Simulation summary

formula	symmetry	case	functional	result
Cu3PSe4	I-42m	calculated at 300 K	r²SCAN	lattice thermal conductivity along the a axis 3.4 W m-1 K-1; lattice thermal conductivity along [010] 3.4 W m-1 K-1; κph ∥ c 3.3 W m-1 K-1
CaZnGe2O6	C2/c	at 300 K	r²SCAN	κph 6.0 W m-1 K-1; kL (no isotope scattering) 6.1 W m-1 K-1; phonon thermal conductivity κph in grains of size 100 nm 4.0 W m-1 K-1; lattice contribution to the thermal diffusivity 2.6 mm²/s; constant-volume heat capacity 2.31 MJ/(m³ K); heat-capacity-weighted anharmonic phonon linewidth as a percentage of frequency 2.0
InAsTe3	P21/m	calculated at 300 K	r2SCAN+rVV10	lattice thermal conductivity along the a axis 1.2 W m-1 K-1; lattice thermal conductivity along [010] 1.6 W m-1 K-1; κph ∥ c 0.48 W m-1 K-1
NaVSi2O6	C2/c	at 300 K	r2SCAN+U	κph 8.5 W m-1 K-1; kL (no isotope scattering) 8.5 W m-1 K-1; phonon thermal conductivity κph in grains of size 100 nm 5.7 W m-1 K-1; lattice contribution to the thermal diffusivity 3.3 mm²/s; constant-volume heat capacity 2.57 MJ/(m³ K); heat-capacity-weighted anharmonic phonon linewidth as a percentage of frequency 1.4
AgAlSe2	P-4m2	at 300 K	r2SCAN+rVV10	κph 1.4 W m-1 K-1; kL (no isotope scattering) 1.4 W m-1 K-1; phonon thermal conductivity κph in grains of size 100 nm 1.2 W m-1 K-1; lattice contribution to the thermal diffusivity 0.88 mm²/s; constant-volume heat capacity 1.58 MJ/(m³ K); heat-capacity-weighted anharmonic phonon linewidth as a percentage of frequency 5.9
MgTiF6	R-3	calculated at 300 K	r²SCAN	lattice thermal conductivity along the a axis 3.8 W m-1 K-1; lattice thermal conductivity along [010] 3.8 W m-1 K-1; κph ∥ c 4.8 W m-1 K-1
Cu2CdSiSe2S2	Fmm2	calculated at 600 K	r²SCAN	lattice thermal conductivity along the a axis 1.5 W m-1 K-1; lattice thermal conductivity along [010] 1.7 W m-1 K-1; κph ∥ c 1.3 W m-1 K-1
MgTa2O6	P321	calculated at 600 K	r²SCAN	lattice thermal conductivity along the a axis 3.2 W m-1 K-1; lattice thermal conductivity along [010] 3.2 W m-1 K-1; κph ∥ c 4.6 W m-1 K-1
B20 OsSi	-	calculated at 300 K	r²SCAN	κph 17 W m-1 K-1; kL (no isotope scattering) 17 W m-1 K-1; phonon thermal conductivity κph in grains of size 100 nm 10 W m-1 K-1; lattice contribution to the thermal diffusivity 6.4 mm²/s; constant-volume heat capacity 2.66 MJ/(m³ K); heat-capacity-weighted anharmonic phonon linewidth as a percentage of frequency 0.50
Gd3SbO7	Cmcm	at 300 K	r²SCAN	κph 2.0 W m-1 K-1; kL (no isotope scattering) 2.0 W m-1 K-1; phonon thermal conductivity κph in grains of size 100 nm 1.7 W m-1 K-1; lattice contribution to the thermal diffusivity 0.84 mm²/s; constant-volume heat capacity 2.41 MJ/(m³ K); heat-capacity-weighted anharmonic phonon linewidth as a percentage of frequency 7.1
La2BiInO7	Imma	at 300 K	r²SCAN	κph 4.8 W m-1 K-1; kL (no isotope scattering) 4.8 W m-1 K-1; phonon thermal conductivity κph in grains of size 100 nm 2.9 W m-1 K-1; lattice contribution to the thermal diffusivity 2.1 mm²/s; constant-volume heat capacity 2.31 MJ/(m³ K); heat-capacity-weighted anharmonic phonon linewidth as a percentage of frequency 3.0
Sr2Si5N8	Pmn21	calculated at 600 K	r²SCAN	κph 2.7 W m-1 K-1; kL (no isotope scattering) 2.8 W m-1 K-1; phonon thermal conductivity κph in grains of size 100 nm 2.5 W m-1 K-1; lattice contribution to the thermal diffusivity 0.94 mm²/s; constant-volume heat capacity 2.91 MJ/(m³ K); heat-capacity-weighted anharmonic phonon linewidth as a percentage of frequency 4.7
Dy3GaS6	Cmc21	calculated at 300 K	r²SCAN	lattice thermal conductivity along the a axis 3.6 W m-1 K-1; lattice thermal conductivity along [010] 2.6 W m-1 K-1; κph ∥ c 3.8 W m-1 K-1
Sr3As4	Fdd2	calculated at 300 K	r2SCAN+rVV10	κph 1.8 W m-1 K-1; kL (no isotope scattering) 1.8 W m-1 K-1; phonon thermal conductivity κph in grains of size 100 nm 1.3 W m-1 K-1; lattice contribution to the thermal diffusivity 1.3 mm²/s; constant-volume heat capacity 1.41 MJ/(m³ K); heat-capacity-weighted anharmonic phonon linewidth as a percentage of frequency 1.6
HgZnTe2	P-4m2	calculated at 300 K	r2SCAN+rVV10	κph 1.5 W m-1 K-1; kL (no isotope scattering) 1.5 W m-1 K-1; phonon thermal conductivity κph in grains of size 100 nm 1.1 W m-1 K-1; lattice contribution to the thermal diffusivity 1.1 mm²/s; constant-volume heat capacity 1.29 MJ/(m³ K); heat-capacity-weighted anharmonic phonon linewidth as a percentage of frequency 4.0
Ca3SnSe4	P4/mmm	at 300 K	r2SCAN+rVV10	κph 4.3 W m-1 K-1; kL (no isotope scattering) 4.5 W m-1 K-1; phonon thermal conductivity κph in grains of size 100 nm 3.5 W m-1 K-1; lattice contribution to the thermal diffusivity 2.8 mm²/s; constant-volume heat capacity 1.52 MJ/(m³ K); heat-capacity-weighted anharmonic phonon linewidth as a percentage of frequency 2.4